Formula; Case; Method; Remark; Result
clean TiN (100) facet; "reaction ZrCp(NMe2)3 → Zr(C5H5)(NMe2)2* + NMe2* (ZrCp(NMe2)3 = (cyclopentadienyl)tris(dimethylamido)zirconium) at a full inhibitor layer of butanethiol (bound by BuSH → C4H9S* + ½ H2; 5.6 per nm²), less one molecule per cell,, lateral cell area: 1.78 nm²"; rev-vdW-DF2//r2SCAN+rVV10; "not checked against measurements; from a constrained structure, not a true saddle; the inhibitors move aside, over an unknown barrier; the reference layer relaxed to a lower form"; "ETS − E(separated reactants) 5.19 eV; ΔE‡ shift of the TS level by the inhibitor (inhibited − uninhibited, best site on each) 6.32 eV"
amorphous HfO2 surface bearing 6.7 OH groups per nm²; "reaction O-[C4H12NSi]* + Hf(NEtMe)4 → O-Hf(NEtMe)3* + [C4H12NSi]NEtMe (Hf(NEtMe)4 = tetrakis(ethylmethylamido)hafnium) at a full inhibitor layer of bis(dimethylamino)dimethylsilane (bound by SiMe2(NMe2)2 + H* → SiC4H12N* + C2H7N; 1.7 per nm²), lateral cell area: 1.19 nm²"; rev-vdW-DF2//r2SCAN+rVV10; "not checked against measurements; a higher saddle may lie on the way; from a constrained structure, not a true saddle; one patch of a glass that a learned potential made; other bonds change too; the true top may be higher"; ETS − E(separated reactants) 1.08 eV
amorphous Al2O3 surface bearing 7.2 OH groups per nm²; "reaction O-H* + MoCl5 → O-MoCl4* + HCl at a full inhibitor layer of benzoic acid (bound by PhCOOH + OH* → C7H5O2* + H2O; 4.5 per nm²), less one molecule per cell,, lateral cell area: 1.11 nm²"; rev-vdW-DF2//r2SCAN+rVV10; "not checked against measurements; an unconfirmed saddle; one patch of a glass that a learned potential made; other bonds change too; the slab has a lower form"; "ETS − E(separated reactants) 0.13 eV; activation energy Ea referenced to the adsorbed state 0.82 eV; ΔE‡ shift of the TS level by the inhibitor (inhibited − uninhibited, best site on each) 1.14 eV"
amorphous SiO2 surface bearing 4.1 OH groups per nm²; "reaction O-H* + Ir(MeCp)(chd) → O-Ir(chd)* + MeCpH (Ir(MeCp)(chd) = (1,3-cyclohexadiene)(methylcyclopentadienyl)iridium) at a full inhibitor layer of (dimethylamino)trimethylsilane (bound by SiMe3(NMe2) + H* → SiC3H9* + C2H7N; 2.8 per nm²), lateral cell area: 1.45 nm²"; HSE06-D3(BJ)//r2SCAN+rVV10; "not checked against measurements; from a constrained structure, not a true saddle; one patch of a glass that a learned potential made; the slab has a lower form"; "ETS − E(separated reactants) 3.58 eV; activation energy Ea referenced to the adsorbed state 4.26 eV; ΔE‡ shift of the TS level by the inhibitor (inhibited − uninhibited, best site on each) 2.77 eV"
bare Ru(0001); "reaction HfCl4 → HfCl3* + Cl* at a full inhibitor layer of CF3C2H4SH (bound by CF3C2H4SH → C3H4SF3* + ½ H2; 5.7 per nm²), 1.57 nm² cell"; optB88-vdW//r2SCAN+rVV10; "not checked against measurements; an inhibitor lifts off the surface, over an unknown barrier; includes a rearrangement of the surface; the inhibitors move aside, over an unknown barrier; the top may be a constrained point on the way into the layer"; "ETS − E(separated reactants) 2.78 eV; ΔE‡ shift of the TS level by the inhibitor (inhibited − uninhibited, best site on each) 5.02 eV"
clean tungsten (110) surface; "reaction AlCl3 → AlCl2* + Cl* at a full inhibitor layer of butanethiol (bound by BuSH → C4H9S* + ½ H2; 6.1 per nm²), less one molecule per cell,, lateral cell area: 1.48 nm²"; optB88-vdW//r2SCAN+rVV10; "not checked against measurements; the inhibitors move aside, over an unknown barrier; the reference layer relaxed to a lower form; the top may be a constrained point on the way into the layer"; ETS − E(separated reactants) 0.24 eV
clean copper (111) surface; "reaction [C5H4N]* + Ru(chd)(CO)3 → [C5H4N]Ru(chd)(CO)2* + CO (Ru(chd)(CO)3 = tricarbonyl(1,3-cyclohexadiene)ruthenium) at a full inhibitor layer of pyridine (bound by pyridine → C5H4N* + ½ H2; 4.7 per nm²), less one molecule per cell,, lateral cell area: 1.48 nm²"; rev-vdW-DF2//r2SCAN+rVV10; "not checked against measurements; from a constrained structure, not a true saddle"; "ETS − E(separated reactants) 2.84 eV; activation energy Ea referenced to the adsorbed state 3.40 eV"
Mo(110) with a (2×1) overlayer of 0.5 ML O in threefold hollow sites; "reaction MoCl5 → MoCl4* + Cl* at a full inhibitor layer of butanethiol (bound by BuSH → C4H9S* + ½ H2; 5.0 per nm²), lateral cell area: 1.82 nm²"; optB88-vdW//r2SCAN+rVV10; "not checked against measurements; from a constrained structure, not a true saddle"; ETS − E(separated reactants) 1.40 eV